Computed values

When the SiH$_2$(OH)-SnH$_3$ + H$_2$O$_2$ reaction in water (Si–Sn bond oxidation, cluster model of SiGeSn) (microsolvated by 3 additional H2O, c(etchant) = 1 mol/L, oxidation in multiple steps) is calculated with ωB97M-V/C-PCM//B3LYP-D4 (remark: this method missed its lab check; the change with temperature is unreliable), the log10 of the Eyring rate per bond in s⁻¹ (80 °C, 1 mol/L of etchant) is -1.3. We ran LC-ωPBE-D3(BJ)/SMD//B3LYP-D4 on the aqueous oxidation of the Ge-Ge bond of Ge(OH)2F-GeH3 (a cluster model of germanium) by HO2⁻ (3 further explicit waters, etchant at 1 mol/L, multistep oxidation) (remark: this method missed its lab check; the change with temperature is unreliable; ωB97M-V's barriers for Ge and SiGe are far above those from measured etch rates) and found that its log10 of the Eyring rate per bond in s⁻¹ (80 °C, 1 mol/L of etchant) is -2.5. We ran ωB97M-V/C-PCM//B3LYP-D4 on the aqueous cleavage of the Si-F bond of Si(OSiH3)3-F (a cluster model of fluorinated SiO2) by OH⁻ (3 additional explicit water molecules, 1 M etchant, associative mechanism) (remark: this method missed its lab check; the change with temperature is unreliable; rough, as its top isn't a saddle) and found that its log10 of the Eyring rate per bond in s⁻¹ (80 °C, 1 mol/L of etchant) is 5.2. When the Si-N cleavage reaction in the SiN_x wet etch by aqueous H$_3$PO$_4$ (model cluster SiF$_3$-NHSiH$_3$) (6 additional explicit water molecules, 1 M etchant, associative mechanism) is calculated with ωB97M-V/C-PCM//B3LYP-D4 (remark: this method missed its lab check; the change with temperature is unreliable; ωB97M-V's Si-N barriers are far below those from measured etch rates), the log10 of the Eyring rate per bond in s⁻¹ (80 °C, 1 mol/L of etchant) is 3.6 and the log10 of the Eyring rate per bond in s⁻¹ (160 °C, 1 mol/L of etchant) is 3.6. We ran LC-ωPBE-D3(BJ)/SMD//B3LYP-D4 on the Si-N cleavage reaction in the SiN_x wet etch by aqueous HF (model cluster SiF$_3$-NHSiH$_3$) (4 additional explicit water molecules, 1 M etchant, associative mechanism) (remark: this method missed its lab check; the change with temperature is unreliable; ωB97M-V's Si-N barriers are far below those from measured etch rates) and found that its log10 of the Eyring rate per bond in s⁻¹ (80 °C, 1 mol/L of etchant) is 5.7. When Ge–O bond cleavage in Ge(OH)$_3$-OGe(OH)$_3$ (a cluster model of GeO$_2$) by HF$_2$⁻ in aqueous solution (6 additional explicit water molecules, 1 M etchant, associative mechanism) is calculated with ωB97M-V/C-PCM//B3LYP-D4 (remark: this method missed its lab check; the change with temperature is unreliable), the log10 of the Eyring rate per bond in s⁻¹ (80 °C, 1 mol/L of etchant) is 8.3. We ran r2SCAN-D4/SMD//B3LYP-D4 on the aqueous cleavage of the Si-Si bond of SiF3-SiH2BH3⁻ (a cluster model of boron-doped silicon) by F⁻ (3 additional explicit water molecules, 1 M etchant, associative mechanism) (remark: this method missed its lab check; the change with temperature is unreliable; continuum solvation is poor at so high a charge; a lower path may exist) and found that its log10 of the Eyring rate per bond in s⁻¹ (80 °C, 1 mol/L of etchant) is -4.9. When the aqueous cleavage of the Al-O bond of AlCl2(H2O)-OAl(OH)2(H2O) (a cluster model of Al2O3) by HF (3 further explicit waters, etchant at 1 mol/L, a path on which the metal first binds the new group) is calculated with ωB97M-V/C-PCM//B3LYP-D4 (remark: this method missed its lab check; the change with temperature is unreliable; the metal has fewer neighbors than in many solids, so may react far more easily than its film; the metal may hold too few waters; ωB97M-V's barriers on metals are below measured ones; forms with a further bridge, which can be much lower, were left out), the log10 of the Eyring rate per bond in s⁻¹ (80 °C, 1 mol/L of etchant) is 4.7.